## amorphous InGaZnO4 of low density (5.24 g/cm³), Ga atom (bonded to 4 O at 1.82 to 1.92 Å), defect-free, quenched sample 7
r2SCAN results
remark: such values missed their lab check; a learned potential made the glass
C_Q(⁷¹Ga): 14.7 MHz
EFG tensor asymmetry: 0.72

## α-quartz silica [P3_221, no. 154], C in an interstitial position (C_i), charge -1, C1 symmetry, local vibrational mode: the 2nd highest of 2, an asymmetric Si-C-Si stretch, in a phonon gap
r2SCAN results
remark: its lab check passed, but had no case like this
harmonic vibrational frequency shift on substituting ¹³C for the defect's ¹²C: -21.3 cm⁻¹
Δω_harm (¹⁶O → ¹⁸O at a nearby O site): -25.3 cm⁻¹